DD-RSH-CAM gives Br on the Te site in monoclinic BiSbTe3 in P2/m, monoclinic (ordered alloy, 1e, local environment 2Sb+4Bi, average bond 3.23 Å) a nearest-neighbor Br-Bi distance (charge state +1) of 3.27 Å and a displacement of Br from the lattice site in charge state +1 of 0.00 Å.